Simulation summary

Within MACE-MPA-0 (machine-learned potential), rhombohedral Co₂NiSn₄ (R-3m, No. 166) (remark: without LO-TO splitting) is found to have a maximum zone-center phonon frequency (no LO-TO splitting) of 205 cm^-1.
MoRu2Ni (P-6m2) (at 4.5 GPa) was studied in DFT (r2SCAN), where its room-temperature resistivity equals 26.7 μΩ cm.
PtZn2Ga (P63/mmc) was studied in PET-OMat-S (machine-learned potential), where its frequency of the lowest Γ-point optical mode (negative values denote imaginary frequencies) equals 43.69 cm^-1.
Within hybrid DFT (HSE06), orthorhombic Al₃P₂As (Imm2, No. 44) (under 3 GPa pressure) is found to have a calculated E_g of 2.10 eV.
Within DFT (r2SCAN), tetragonal Rh₃CuAl₄ (P4/mmm, No. 123) is found to have a DOS near E_F (about ±0.2 eV) of 0.214 states/eV per atom.
Within HISS, HfZr2Pd (P4/mmm) is found to have a calculated E_g of 0.00 eV.
rhombohedral CdAl₄Sb₄S (R3m, No. 160) was studied in HISS, where its calculated E_g equals 1.65 eV.
Within r²SCAN+D3(BJ)-ATM, orthorhombic Pt₂AgGa (Fmmm, No. 69) is found to have a calculated E_g of 0.00 eV.
Within PET-MAD-S 1.6 (machine-learned potential), rhombohedral Mg₂Sc₂Cu₃ (R-3m, No. 166) (remark: without LO-TO splitting) is found to have a maximum zone-center phonon frequency (no LO-TO splitting) of 311 cm^-1.
TeSe2 (C2/m) was studied in HSE06+D3(BJ), where its calculated E_g equals 1.06 eV.
Within r²SCAN+D3(BJ), tetragonal Cd₃SnSe₄ (I-42m, No. 121) (uniaxial strain ε = +2% along [100]) is found to have a volume of 30.7 Å³/atom.
Within hybrid DFT (HSE06), orthorhombic strontium peroxide (SrO₂) (Immm, No. 71) (uniaxial strain ε = -2% along [100]) is found to have a calculated E_g of 4.17 eV.
Within DFT (PBEsol), monoclinic Ba₆Bi₃IBr₂ (C2/m, No. 12) (remark: doubtful) is found to have a static k value of 17.3.
rhombohedral CdInSbSe (R3m, No. 160) was studied in PET-OMAD-S (machine-learned potential), where its bulk elastic modulus equals 44 GPa.
Within DFT (PBEsol), monoclinic TiRhCu (C2/c, No. 15) (+1.5% (010) biaxial strain) is found to have a frequency of the lowest Γ-point optical mode (negative values denote imaginary frequencies) of 57.75 cm^-1.
Within PET-MAD-S 1.6 (machine-learned potential), Ti6TaSiC4 (P-6m2) is found to have a second-order elastic constant C44 of 62.28 GPa, a polycrystalline Poisson's ratio ν (Hill average) of 0.300, an isotropic aggregate V_P of 6.868 km s⁻¹, a shear sound speed (polycrystalline) of 3.672 km s⁻¹ and an elastic Debye temperature θ_D of 525.4 K.
Within DFT (r2SCAN), Cd5S3Te2 (I-4m2) (-2.25% uniaxial strain along [001]) is found to have an energy relative to the unstrained structure of 0.946 meV/atom and a stress along the uniaxial loading direction (positive for tension) of -0.446 GPa.
Within DFT (PBEsol), rhombohedral Na₂SrPbCl₆ (R3, No. 146) is found to have a static k value of 8.1.
Within DFT (PBEsol), cubic tungsten triselenide (WSe₃) (Pm-3m, No. 221) (+2.4% (001) biaxial strain, out-of-plane dimension fixed) is found to have a calculated E_g of 0.00 eV.
RbAcSe2 (P63/mmc) (on the lattice of RbAcTe2) was studied in hybrid DFT (HSE06) (remark: without LO-TO splitting), where its maximum zone-center phonon frequency (no LO-TO splitting) equals 146 cm^-1.
orthorhombic In₃AlPAs₃ (Pmm2, No. 25) (under 4 GPa pressure) was studied in PET-MAD-S 1.6 (machine-learned potential), where its volume equals 24.8 Å³/atom.
orthorhombic MgHg₂Zn₂Se₅ (Imm2, No. 44) was studied in DD-RSH-CAM, where its calculated E_g equals 1.43 eV.
tetragonal TaNbCo₂Ge₂ (P-4m2, No. 115) was studied in DD-r²SCANH+SOC, where its calculated E_g equals 1.54 eV.
tetragonal palladium(II) selenide (PdSe) (P4₂/mmc, No. 131) (under 3 GPa pressure) was studied in DFT (PBEsol), where its ΔV/V_0 equals -3.389 %.